{"formula": "Ag1 Ni4 Pd1 Sn8", "sg": "C2/m, No. 12", "case": "-2% (001) biaxial strain", "xc": "r2SCAN", "average volume per atom [Å³ per atom]": 19}